Calculated properties

With r2SCAN, we obtain for CdZnTe$_2$ in P$\bar{4}$m2 (ε$_{biax}$ = -2.4% in the (110) plane) a lowest Γ-point phonon frequency excluding acoustic modes (imaginary reported as negative) of 42.89 cm^-1.
Calculations on wurtzite MgO in P63mc (on the lattice of ZnO) with PBEsol+U yield a lowest Γ-point phonon frequency excluding acoustic modes (imaginary reported as negative) of 163.7 cm^-1.
With PBEsol, we obtain for ferroelectric LiNbO$_3$ (+0.8% uniaxial strain parallel to [0001]) a lowest Γ-point phonon frequency excluding acoustic modes (imaginary reported as negative) of 148.8 cm^-1, a relative permittivity ε$_r$ (electronic contribution, averaged over directions) of 5.457, a long-wavelength index of refraction (isotropic average) of 2.336 and an optical birefringence (extraordinary minus ordinary) of -0.030. In the lab, unstrained LiNbO3 (R3c) shows an electronic permittivity of 4.5 (single crystal, at 1060 nm, square of refractive index at 1.06 um), a refractive index of 2.31 and a size of the birefringence of 0.09 (single crystal, at 589 nm).
With PBE, we obtain for CdAgCu$_2$ in P4/mmm (remark: doubtful: it relaxed to a cell whose proportions differ from the given one's by over 8%) a lowest Γ-point phonon frequency excluding acoustic modes (imaginary reported as negative) of 56.08 cm^-1.
With PBE, we obtain for Ba2ZrTiO6 in Fm-3m a lowest Γ-point phonon frequency excluding acoustic modes (imaginary reported as negative) of 84.59 cm^-1.
Calculations on Sn$_2$Si$_3$C$_5$ in R3m with PET-OMAD-S (machine-learned potential) yield a lowest Γ-point phonon frequency excluding acoustic modes (imaginary reported as negative) of 75.47 cm^-1.
Calculations on PbSi$_5$N$_8$ in R$\bar{3}$m (+4.5% equibiaxial strain in (0001), other strain components zero) with PBEsol yield a lowest Γ-point phonon frequency excluding acoustic modes (imaginary reported as negative) of 114.4 cm^-1.
Calculations on ScAg$_2$ in P6/mmm (under 3 GPa pressure) with PBEsol yield a lowest Γ-point phonon frequency excluding acoustic modes (imaginary reported as negative) of 31.53 cm^-1.